Simulation summary

face-centered cubic Al (111)/cubic Cu₃Au (111), fit 2 by r2SCAN+rVV10 → work of separation (WoS) 2.88 J/m^2, shortest nearest-neighbor distance across the interface 2.41 angstrom, junction contact potential -0.781 eV
P-3m1 Ti2O(10-10) on F-43m BP(110) by r2SCAN+rVV10 (remark: this method failed a lab check: work of separation) → work of separation (WoS) 3.74 J/m^2